Computed values

1. In2GaAlO6 [R3, #146], Zn_Ga center, 1 in 4: GGA-PBE lattice parameter a 5.276 Å, unit cell dimension c 13.88 Å, ⟨d⟩ from the doped site to its 6 NNs 2.143 Å, atomic volume change ΔΩ/Ω_0 1.001 %
2. TiPtSi2 [Pmn2_1, #31]: GGA-PBEsol ΔH_f -0.65 eV per atom
3. NaLiNb2O6 [R3, #146]: PBEsol0 computed widest gap in the density of states around E_F 6.326 eV, computed ε(lowest unoccupied) − ε(highest occupied) 6.326 eV
4. WMoTe4 [Pmn21], sheet, 1 layer: rev-vdW-DF2 DOS near E_F (about ±0.2 eV) 0.185 states/eV per atom
5. BiSb3STe5 [Cm, #8], Va_Te[0] center (site 2 of 5), 30-atom cell, from the pure elements: PBE+D3(BJ) formation enthalpy 1.59 eV
6. Tl2ZnICl3 [P2_1, #4]: PBE0 (remark: doubtful: it includes the strain energy of another functional's geometry) ΔH_mix relative to Tl2ZnI4 (P21) and Tl2ZnCl4 (P21) 11.66 meV per atom
7. GaAlAs2 [Cm, #8], Va_Al[0] center (site 1 of 3), 36-atom cell: PBEsol+D3(BJ) total magnetization of the cell 0.928 μ_B, largest atomic spin magnetic moment 0.292 μ_B
8. TaWS2Se2 [P-6m2], neutral Se interstitial, 24-atom cell: DFT-LDA DOS near E_F (about ±0.4 eV) 0.155 states/eV per atom